First-principles data

Calculations on SnTiBr6 (space group C2/m) with PET-OMat-S+D3(BJ) (machine-learned potential) yield a formation energy of -1.3 eV/atom.

With GLLB-SC, we obtain for SrCaMgPAs (space group Cmc21) (+2.4% biaxial strain in the (100) plane) a mean electron effective mass of 0.41 m_e.

With PET-OMAD-S (machine-learned potential), we obtain for Ti5Mo4Ir (space group P4/mmm) an elastic constant C44 of 21.70 GPa, a Poisson's ratio (Hill average) of 0.414, a longitudinal speed of sound in a polycrystal of 4.914 km/s, a transverse speed of sound in a polycrystal of 1.883 km/s and an elastic Debye temperature of 257.3 K.

With PBEsol, we obtain for akimotoite (MgSiO3) (space group R-3) (-3% biaxial strain in the (11-20) plane) an onset of strong absorption (10 per μm) of 7.352 eV, a reflectance at 589 nm of 8.151 %, a refractive index at 589 nm of 1.799, an extinction coefficient at 589 nm of 0.000, a refractive index at 193 nm of 2.075 and an extinction coefficient at 193 nm of 0.013. Measurements on unstrained MgSiO3 (enstatite (orthorhombic)) find a refractive index of 1.65 (at 589 nm, single value).